Simulation summary

- CaMnIrO6 (P-31c): r2SCAN volume 12.2 Å³/atom
- La2Co3Te (#166): r2SCAN ΔE_f -0.55 eV/atom
- La2O(CN2)2 (#15): HSE06 calculated band gap E_g 4.54 eV
- CoPd (#141): r2SCAN ΔE_f 0.06 eV/atom
- CaGa2 (#194): r2SCAN volume 21.0 Å³/atom
- PbOs2O6 (#155): r2SCAN calculated minimum direct energy gap 0.95 eV
- ZrHgZn (#186): PBEsol net spin moment 0.00 μB per atom
- Cs2FeO3 (#63): r²SCAN+U D_calc 5.29 g/cc, energy relative to competing phases 52 meV per atom
- K3TaSe6 (#111): r2SCAN net spin moment 0.00 μB per atom
- YFe3Ir2 (#191): PBE ΔE_f -0.22 eV/atom
- MoCrB4 (#160): r2SCAN ΔE_f -0.38 eV/atom
- HgAsO3 (#162): r²SCANh ΔE_f -1.06 eV/atom
- GdCr3Ge2 (#191): r2SCAN maximum local moment m_max 7.20 Bohr magnetons, J_s 0.00 T, unsigned degree of spin polarisation at E_F 0.0 %
- MoNCl (Pmmn): r²SCAN+D4 maximum local moment m_max 0.52 Bohr magnetons, J_s 0.00 T, unsigned degree of spin polarisation at E_F 0.0 %, ferromagnetic stabilization energy relative to the lowest competing magnetic order -53 meV per magnetic atom
- Nb2ZnBi2 (#71): PBE volume 22.1 Å³/atom
- Na2CaSiO4 (Pc): r2SCAN D_calc 2.61 g/cc, energy relative to competing phases 35 meV per atom, energy of cohesion 5.23 eV/atom [experimental value: Na2CaSiO4 (isometric, P213): density 2.79 g/cm³]